Within r2SCAN meta-GGA, the barium indium osmium oxide Ba2InOsO6 in Fm-3m is found to have an elastic constant (C11) of 286 GPa, an elastic constant (C12) of 98.2 GPa and an elastic constant (C44) of 82.2 GPa.

the calcium manganese phosphide CaMn2P2 in I4/mmm was studied in r2SCAN meta-GGA (remark: elastically unstable), where its elastic constant (C11) equals 135 GPa, its elastic constant (C12) equals 28.2 GPa, its elastic constant (C13) equals 27.8 GPa, its elastic constant (C33) equals 69.6 GPa, its elastic constant (C44) equals -1.4 GPa and its elastic constant (C66) equals 42.9 GPa.

the indium vanadium oxide InV3O8 in P1 was studied in r²SCAN+U, where its elastic constant (C11) equals 195 GPa, its elastic constant (C12) equals 118 GPa, its elastic constant (C13) equals 90.6 GPa, its elastic constant (C22) equals 262 GPa, its elastic constant (C23) equals 106 GPa and its elastic constant (C33) equals 191 GPa.

Within r²SCAN+rVV10, C6H14CuN2O6 in P2_1 is found to have an elastic constant (C44) of 9.2 GPa, an elastic constant (C55) of 11.4 GPa, an elastic constant (C66) of 11.2 GPa, an elastic constant (C15) of -3.1 GPa, an elastic constant (C25) of 4.4 GPa and an elastic constant (C35) of -5.6 GPa.

the Hf-Ni-Ga compound HfNiGa2 in Cmcm was studied in r2SCAN meta-GGA, where its elastic constant (C11) equals 258 GPa, its elastic constant (C12) equals 72.9 GPa, its elastic constant (C13) equals 142 GPa, its elastic constant (C22) equals 277 GPa, its elastic constant (C23) equals 88.6 GPa and its elastic constant (C33) equals 222 GPa.

BaMnO2Se in Cmcm was studied in r2SCAN meta-GGA, where its elastic constant (C44) equals 29.8 GPa, its elastic constant (C55) equals 17.5 GPa and its elastic constant (C66) equals 15.6 GPa.

CaMg2As2 in P-3m1 was studied in r2SCAN meta-GGA, where its elastic constant (C11) equals 113 GPa, its elastic constant (C12) equals 35.5 GPa, its elastic constant (C13) equals 26.1 GPa, its elastic constant (C33) equals 96.0 GPa, its elastic constant (C44) equals 43.4 GPa and its elastic constant (C14) equals -0.3 GPa.

Within r2SCAN meta-GGA, MgAg4Zn3 in P4/mmm is found to have an elastic constant (C11) of 158 GPa, an elastic constant (C12) of 40.3 GPa, an elastic constant (C13) of 92.8 GPa, an elastic constant (C33) of 98.8 GPa, an elastic constant (C44) of 63.6 GPa and an elastic constant (C66) of 12.2 GPa.